Q: What does HSE06 hybrid DFT give for Pd_Hf in HfZrO4 (#65)?
A: The r_min(Pd–O), charge state q = -3 is 2.19 Å, the off-center distance of the Pd dopant, charge state -3 is 0.00 Å, the r_min(Pd–O), charge state q = -4 is 2.01 Å and the off-center distance of the Pd dopant, charge state -4 is 1.21 Å.